Computed values

We ran r2SCAN on rhombohedral Li2Mg3Cl8 (R-3m) and found that its formation energy is -2.12 eV per atom.

We ran HSE06 on monoclinic CaHoV2O6 (Pc) and found that its formation energy is -3.10 eV per atom.

When triclinic V2SiO5 (P-1) is calculated with HSE06, the formation energy is -2.83 eV per atom.

We ran r2SCAN on cubic BaTcO3 (Pm-3m) and found that its formation energy is -2.41 eV per atom.

We ran HSE06 on NbMoO4 (Cmmm) and found that its formation energy is -2.29 eV per atom.

We ran r2SCAN on monoclinic Ba3Si2As4 (C2/c) and found that its formation energy is -1.00 eV per atom.

We ran r²SCAN+U on Cr8O21 (P-1) and found that its formation energy is -1.69 eV per atom. Experiment gives it a formation enthalpy of -4743.6 kJ/mol (298 K).

We ran r²SCAN+rVV10 on monoclinic Cu2MgSiSe2S2 (C2) and found that its formation energy is -0.74 eV per atom.

When monoclinic Sc3CuSi3 (C2/m) is calculated with r2SCAN, the formation energy is -0.78 eV per atom.

When tetragonal Y2SbO2 (I4/mmm) is calculated with r2SCAN, the formation energy is -2.97 eV per atom.

When Sc2Ni2Pb (Cmmm) is calculated with r2SCAN, the formation energy is -0.49 eV per atom.

When rhombohedral Ba3(AsO4)2 (R-3m) is calculated with HSE06, the formation energy is -2.38 eV per atom. Experimentally, Ba3(AsO4)2 (R-3m) has a formation enthalpy of -3421.7 kJ/mol (298.15 K).

We ran r2SCAN on Ba2CdRuO6 (Fm-3m) and found that its formation energy is -1.99 eV per atom.

We ran r2SCAN on tetragonal SnGeO4 (P-421m) and found that its formation energy is -1.80 eV per atom.

We ran HSE06+D3 on PbTiO3 (R-3) and found that its formation energy is -2.36 eV per atom. As measured, PbTiO3 (macedonite, P4mm) has a formation enthalpy of -1198.7 kJ/mol (298.15 K).

When tetragonal FePd7 (I4/mmm) is calculated with r2SCAN, the formation energy is -0.11 eV per atom.